Calculated properties

1. InNb₆Si (space group Pm3̄): DFT-r2SCAN n(Nb 4d) per atom summed over filled states 4.3, centre of gravity of the occupied Nb 4d states with respect to the Fermi energy -1.86 eV, n(In 5s) per atom summed over filled states 1.0, centre of gravity of the occupied In 5s states with respect to the Fermi energy -6.67 eV, n(In 5p) per atom summed over filled states 2.3, centre of gravity of the occupied In 5p states with respect to the Fermi energy -2.63 eV
2. GaV₄C₂Sb (space group P6̄m2): DFT-r2SCAN n(V 3d) per atom summed over filled states 3.9, centre of gravity of the occupied V 3d states with respect to the Fermi energy -2.53 eV, n(Ga 4s) per atom summed over filled states 1.2, centre of gravity of the occupied Ga 4s states with respect to the Fermi energy -6.34 eV, n(Ga 4p) per atom summed over filled states 2.3, centre of gravity of the occupied Ga 4p states with respect to the Fermi energy -3.06 eV
3. C₂₆H₂₄N₂O₁₀S₂Zn (space group P1̄): r2SCAN+rVV10 n(C 2p) per atom summed over filled states 2.7, VBM-referenced center of mass of the occupied C 2p partial DOS -5.07 eV, n(O 2p) per atom summed over filled states 4.7, VBM-referenced center of mass of the occupied O 2p partial DOS -3.38 eV, n(S 3p) per atom summed over filled states 2.7, VBM-referenced center of mass of the occupied S 3p partial DOS -4.37 eV
4. TiGa₂Ba₃O₈ (space group P3̄m1): DFT-r2SCAN n(Ti 3d) per atom summed over filled states 2.0, VBM-referenced center of mass of the occupied Ti 3d partial DOS -3.33 eV, n(O 2p) per atom summed over filled states 5.1, VBM-referenced center of mass of the occupied O 2p partial DOS -1.94 eV
5. Ga₄GeSb₂Te (space group I4̄2m): r2SCAN+rVV10 n(Ga 4s) per atom summed over filled states 1.1, VBM-referenced center of mass of the occupied Ga 4s partial DOS -6.86 eV, n(Ga 4p) per atom summed over filled states 2.0, n(Ge 4s) per atom summed over filled states 1.2, VBM-referenced center of mass of the occupied Ge 4s partial DOS -8.81 eV, n(Ge 4p) per atom summed over filled states 2.9
6. LaZnGa (space group P63/mmc): DFT-r2SCAN n(La 5d) per atom summed over filled states 2.2, centre of gravity of the occupied La 5d states with respect to the Fermi energy -1.99 eV, n(La 4f) per atom summed over filled states 0.1, centre of gravity of the occupied La 4f states with respect to the Fermi energy -1.33 eV, n(Zn 3d) per atom summed over filled states 9.9, centre of gravity of the occupied Zn 3d states with respect to the Fermi energy -7.38 eV
7. SnZn₃Rh₄ (space group R3̄m): DFT-r2SCAN n(Rh 4d) per atom summed over filled states 8.7, centre of gravity of the occupied Rh 4d states with respect to the Fermi energy -2.27 eV, n(Zn 3d) per atom summed over filled states 10, centre of gravity of the occupied Zn 3d states with respect to the Fermi energy -6.97 eV, n(Sn 5s) per atom summed over filled states 1.3, centre of gravity of the occupied Sn 5s states with respect to the Fermi energy -8.61 eV
8. SrCoRuSi2 (space group I-4m2): DFT-r2SCAN n(Co 3d) per atom summed over filled states 8.1, centre of gravity of the occupied Co 3d states with respect to the Fermi energy -1.60 eV, n(Ru 4d) per atom summed over filled states 7.7, centre of gravity of the occupied Ru 4d states with respect to the Fermi energy -2.71 eV, n(Si 3p) per atom summed over filled states 3.0, centre of gravity of the occupied Si 3p states with respect to the Fermi energy -3.15 eV
9. Hf2TiBi2 (space group Cmc21): DFT-r2SCAN n(Hf 5d) per atom summed over filled states 3.2, centre of gravity of the occupied Hf 5d states with respect to the Fermi energy -2.03 eV, n(Ti 3d) per atom summed over filled states 3.0, centre of gravity of the occupied Ti 3d states with respect to the Fermi energy -1.11 eV, n(Bi 6s) per atom summed over filled states 1.6, centre of gravity of the occupied Bi 6s states with respect to the Fermi energy -11.67 eV
10. CuSbS₂ (space group C2/c): r2SCAN+rVV10 n(Cu 3d) per atom summed over filled states 9.7, VBM-referenced center of mass of the occupied Cu 3d partial DOS -1.83 eV, n(Sb 5s) per atom summed over filled states 1.8, VBM-referenced center of mass of the occupied Sb 5s partial DOS -8.56 eV, n(Sb 5p) per atom summed over filled states 2.4, n(S 3p) per atom summed over filled states 4.6
11. Sr2Pt4Ga3Ge (space group P-4m2): DFT-r2SCAN n(Ge 4s) per atom summed over filled states 1.5, centre of gravity of the occupied Ge 4s states with respect to the Fermi energy -8.82 eV, n(Ge 4p) per atom summed over filled states 2.9, centre of gravity of the occupied Ge 4p states with respect to the Fermi energy -3.45 eV
12. C18H14N4O2 (space group P-1): r2SCAN+rVV10 n(C 2p) per atom summed over filled states 2.7, VBM-referenced center of mass of the occupied C 2p partial DOS -5.23 eV, n(H 1s) per atom summed over filled states 0.7, VBM-referenced center of mass of the occupied H 1s partial DOS -6.37 eV, n(O 2p) per atom summed over filled states 4.7, VBM-referenced center of mass of the occupied O 2p partial DOS -3.43 eV
13. Fe₄Ti₃Hf (space group P4/mmm): DFT-r2SCAN n(Hf 5d) per atom summed over filled states 3.3, centre of gravity of the occupied Hf 5d states with respect to the Fermi energy -2.91 eV, n(Ti 3d) per atom summed over filled states 2.9, centre of gravity of the occupied Ti 3d states with respect to the Fermi energy -2.46 eV, n(Fe 3d) per atom summed over filled states 7.0, centre of gravity of the occupied Fe 3d states with respect to the Fermi energy -2.08 eV
14. LaMgAuSi2 (space group I-4m2): DFT-r2SCAN n(Si 3p) per atom summed over filled states 3.3, centre of gravity of the occupied Si 3p states with respect to the Fermi energy -3.55 eV
15. C₁₆H₁₂F₂N₂O₂ (space group P1̄): r2SCAN+rVV10 n(C 2p) per atom summed over filled states 2.6, VBM-referenced center of mass of the occupied C 2p partial DOS -5.43 eV, n(H 1s) per atom summed over filled states 0.6, VBM-referenced center of mass of the occupied H 1s partial DOS -5.96 eV, n(O 2p) per atom summed over filled states 4.2, VBM-referenced center of mass of the occupied O 2p partial DOS -4.69 eV
16. Cs5AsS4Cl2 (space group Amm2): r2SCAN+rVV10 n(Cs 5p) per atom summed over filled states 6.0, VBM-referenced center of mass of the occupied Cs 5p partial DOS -7.67 eV, n(As 4s) per atom summed over filled states 1.4, VBM-referenced center of mass of the occupied As 4s partial DOS -12.49 eV, n(As 4p) per atom summed over filled states 2.7, n(S 3p) per atom summed over filled states 4.9
17. La2IrZn3Ga4 (space group P-4m2): DFT-r2SCAN n(La 5d) per atom summed over filled states 2.3, centre of gravity of the occupied La 5d states with respect to the Fermi energy -2.36 eV, n(La 4f) per atom summed over filled states 0.2, centre of gravity of the occupied La 4f states with respect to the Fermi energy -1.65 eV, n(Ir 5d) per atom summed over filled states 8.1, centre of gravity of the occupied Ir 5d states with respect to the Fermi energy -2.48 eV
18. K2RuCl4F2 (space group C2/m): DFT-r2SCAN n(K 3p) per atom summed over filled states 6.0, VBM-referenced center of mass of the occupied K 3p partial DOS -12.50 eV, n(Ru 4d) per atom summed over filled states 6.0, VBM-referenced center of mass of the occupied Ru 4d partial DOS -3.43 eV, n(Cl 3p) per atom summed over filled states 5.5, VBM-referenced center of mass of the occupied Cl 3p partial DOS -2.53 eV
19. C₁₁H₁₀O₃N₂S (space group Cm): r2SCAN+rVV10 n(N 2p) per atom summed over filled states 3.5, VBM-referenced center of mass of the occupied N 2p partial DOS -4.57 eV, n(S 3p) per atom summed over filled states 3.7, VBM-referenced center of mass of the occupied S 3p partial DOS -3.01 eV
20. La2Pd4Zn5 (space group Fmmm): DFT-r2SCAN n(Zn 3d) per atom summed over filled states 10, centre of gravity of the occupied Zn 3d states with respect to the Fermi energy -7.40 eV
21. Cu₃Zn₃As₄O₁₆ (space group P2₁/c): r2SCAN+U n(Cu 3d) per atom summed over filled states 9.2, VBM-referenced center of mass of the occupied Cu 3d partial DOS -3.45 eV, n(Zn 3d) per atom summed over filled states 9.9, VBM-referenced center of mass of the occupied Zn 3d partial DOS -4.24 eV, n(As 4s) per atom summed over filled states 0.5, VBM-referenced center of mass of the occupied As 4s partial DOS -9.05 eV
22. NiGaIO6 (space group P-31c): DFT-r2SCAN n(I 5p) per atom summed over filled states 1.5, VBM-referenced center of mass of the occupied I 5p partial DOS -6.82 eV, n(O 2p) per atom summed over filled states 4.9, VBM-referenced center of mass of the occupied O 2p partial DOS -3.22 eV
23. Ga₂ZnPt₄Fe (space group P4/mmm): DFT-r2SCAN n(Ga 4s) per atom summed over filled states 1.2, centre of gravity of the occupied Ga 4s states with respect to the Fermi energy -7.95 eV, n(Ga 4p) per atom summed over filled states 2.5, centre of gravity of the occupied Ga 4p states with respect to the Fermi energy -4.80 eV
24. SnMnZnO₄ (space group Imma): r2SCAN+U n(Zn 3d) per atom summed over filled states 9.9, VBM-referenced center of mass of the occupied Zn 3d partial DOS -6.22 eV, n(Mn 3d) per atom summed over filled states 5.2, VBM-referenced center of mass of the occupied Mn 3d partial DOS -2.79 eV, n(Sn 5s) per atom summed over filled states 0.7, VBM-referenced center of mass of the occupied Sn 5s partial DOS -8.32 eV
25. CaFrAsO₄ (space group P2₁/m): DFT-r2SCAN n(As 4s) per atom summed over filled states 0.5, VBM-referenced center of mass of the occupied As 4s partial DOS -7.40 eV, n(As 4p) per atom summed over filled states 1.2, VBM-referenced center of mass of the occupied As 4p partial DOS -3.78 eV, n(O 2p) per atom summed over filled states 5.1, VBM-referenced center of mass of the occupied O 2p partial DOS -1.59 eV
26. C₁₈H₁₄Cl₂N₂Pd (space group C2/c): r2SCAN+rVV10 n(C 2p) per atom summed over filled states 2.8, VBM-referenced center of mass of the occupied C 2p partial DOS -5.06 eV, n(Cl 3p) per atom summed over filled states 5.5, VBM-referenced center of mass of the occupied Cl 3p partial DOS -1.69 eV
27. Fe₄LaSr₃O₁₂ (space group Im3̄m): r2SCAN+U n(O 2p) per atom summed over filled states 5.1, centre of gravity of the occupied O 2p states with respect to the Fermi energy -2.96 eV
28. GaNb₄SiC₂ (space group P6̄m2): DFT-r2SCAN n(Nb 4d) per atom summed over filled states 4.1, centre of gravity of the occupied Nb 4d states with respect to the Fermi energy -3.28 eV, n(Ga 4s) per atom summed over filled states 1.1, centre of gravity of the occupied Ga 4s states with respect to the Fermi energy -6.43 eV, n(Ga 4p) per atom summed over filled states 2.1, centre of gravity of the occupied Ga 4p states with respect to the Fermi energy -2.85 eV
29. In₂AgY₃ (space group P4/mmm): DFT-r2SCAN n(In 5p) per atom summed over filled states 2.3, centre of gravity of the occupied In 5p states with respect to the Fermi energy -2.08 eV
30. GaGeBr5 (space group Cc): r2SCAN+rVV10 n(Br 4p) per atom summed over filled states 5.3, VBM-referenced center of mass of the occupied Br 4p partial DOS -1.99 eV
31. V2Se3S (space group Pm): r2SCAN+rVV10 n(V 3d) per atom summed over filled states 3.8, centre of gravity of the occupied V 3d states with respect to the Fermi energy -2.41 eV, n(Se 4p) per atom summed over filled states 4.4, centre of gravity of the occupied Se 4p states with respect to the Fermi energy -3.00 eV, n(S 3p) per atom summed over filled states 4.5, centre of gravity of the occupied S 3p states with respect to the Fermi energy -3.67 eV
32. AlY₇ (space group Fm3̄m): DFT-r2SCAN n(Y 4d) per atom summed over filled states 2.0, centre of gravity of the occupied Y 4d states with respect to the Fermi energy -0.91 eV, n(Al 3p) per atom summed over filled states 2.6, centre of gravity of the occupied Al 3p states with respect to the Fermi energy -1.46 eV